- ordered In<sub>0.5</sub>Al<sub>0.5</sub>P<sub>0.5</sub>As<sub>0.5</sub> in Pmm2, +3% (001) biaxial strain: DFT (PBEsol) (remark: without LO-TO splitting) highest Γ-point phonon frequency 380 1/cm